DFT results

ZnGaAlGeN<sub>4</sub> in I-4, temperature: 600, bands: hse06, doping: 21
functional: Boltzmann transport with scattering in proportion to the density of states (r2SCAN's bands fitted to HSE06's, with spin-orbit coupling)
thermopower at 600 K for hole doping of 10²¹ cm⁻³ in the DOS scattering model: 140 uV/K

K<sub>4</sub>Cu<sub>6</sub>O<sub>5</sub> in P-62c
functional: r2SCAN+U
density ρ: 4.02 g/cc
signed distance to the hull of all other phases (positive above): 15 meV per atom

C<sub>16</sub>H<sub>20</sub>B<sub>2</sub>N<sub>2</sub> in P2<sub>1</sub>/c
functional: HSE06
calculated electronic band gap: 2.39 eV

Be<sub>2</sub>AlF<sub>7</sub> in P312
functional: a fit to the RPA's screening (on r2SCAN's bands)
inverse screening length μ: 1.48 Å⁻¹

Be<sub>2</sub>GeS<sub>4</sub> in P-42m
functional: r²SCAN
ε<sub>elec</sub> from r2SCAN: 5.75

TaNb5InSb in Pmm2
functional: r²SCAN
atomic volume: 18.6 Å³/atom

InPbBi in P63mc
functional: r2SCAN+rVV10
density ρ: 9.81 g/cc
signed distance to the hull of all other phases (positive above): 49 meV per atom
density of states at the Fermi level: 0.49 per eV per atom

Sc<sub>3</sub>CO<sub>2</sub> in Immm
functional: r²SCAN
net spin moment: 0.00 μ_B/atom

Pb<sub>2</sub>PoTe in I4<sub>1</sub>/amd
functional: HSE06
calculated electronic band gap: 0.87 eV

L12 Pd3Sn in Pm-3m
functional: r²SCAN
B<sub>0</sub>: 167 GPa

HfTi<sub>5</sub>O<sub>6</sub> in P-6
functional: r2SCAN+U
formation energy from the elements: -2.64 eV/atom

BaTaNbO6 in P-1
functional: r2SCANh
atomic volume: 15.6 Å³/atom